First-principles data

Within PBE, a neutral vacancy on the As sublattice (V_As) in Al2AsInP2 (space group No. 156) (24-atom host supercell) (remark: doubtful: the moment doesn't fit the electron count, so bands are partly filled on this k-mesh) is found to have a total magnetic moment per cell of 0.778 Bohr magnetons and a maximum local spin moment of 0.188 Bohr magnetons.
Within PBEsol, substitutional In on the Mg site (In_Mg) in zincblende magnesium selenide (1 of 27 replaced) (remark: doubtful) is found to have a total magnetic moment per cell of 0.353 Bohr magnetons and a maximum local spin moment of 0.063 Bohr magnetons.
Within PBEsol, substitutional N on the O site (N_O) (4-fold site) in O6Sr2TiZr (space group No. 87) (8.33% N doping) is found to have a total magnetic moment per cell of 1 Bohr magnetons and a maximum local spin moment of 0.458 Bohr magnetons.
Substitutional In on the Mo site (In_Mo) (next to 5 S and 1 Se) in Mo2S5Se3W2 (space group No. 8) (1 of 4 replaced) was studied in PBE+D3(BJ) (remark: doubtful), where its total magnetic moment per cell equals 0.080 Bohr magnetons and its maximum local spin moment equals 0.024 Bohr magnetons.